Computed values

| Crystal | Space group | Case | Theory | Remark | Result | experiment |
|---|---|---|---|---|---|---|
| CoCdOS | P4/nmm, No. 129 | - | BLYP | - | theoretical band gap 0.0 eV | - |
| Au₃Mn₂ | I4/mmm, No. 139 | +2% biaxial strain in the (001) plane | MACE-MPA-0 (machine-learned potential) | - | energy relative to the unstrained cell 3.592 meV/atom; mean in-plane stress, positive in tension 1.786 GPa | - |
| Be₂Cd₃Se₅ | Imm2, No. 44 | - | PET-OMAD-S (machine-learned potential) | - | volume 23 Å³/atom | - |
| Cu₂ScLaO₄ | P3̄m1, No. 164 | - | PBEsol | - | elastic constant C33 273.1 GPa; elastic constant C44 11.36 GPa; Poisson's ratio (Hill average) 0.399; longitudinal speed of sound in a polycrystal 5.507 km/s; transverse speed of sound in a polycrystal 2.261 km/s; elastic Debye temperature 307.1 K | - |
| Ga₃In₃N₃PAs₂ | P1, No. 1 | at 3 GPa | PBEsol | - | density of states within about 0.4 eV of the Fermi level 0.185 states/eV per atom | - |
| B5AlN4P2 | R3 | - | r2SCAN | - | hole mass (harmonic mean over directions) 0.795 m_e | - |
| Nb2N | I41/amd | - | HSE06 | doubtful: it includes the strain energy of another functional's geometry | formation energy -0.9 eV/atom | Nb2N (phase not stated): formation enthalpy = -246.9 kJ/mol (298 K) |
| Zn₃Pt₂Ce | P6/mmm, No. 191 | - | PBEsol | - | formation energy -0.6 eV/atom | - |